First-principles data

formula, case, experimental value, theory, ionization energy [eV]
molybdenum trioxide-II, "nanosheet, 1L", MoO3 (Pnma): ionisation energy 9.5 eV, LDA, 8.74